Computed values

1. AgCl7Cs2 in I4/mmm: TM volume 30 Å3/atom
2. ordered In0.6Ga0.4P0.6Sb0.4 in R3m, uniaxial strain ε = +2% along [1-100]: PBEsol0+SOC volume 26 Å3/atom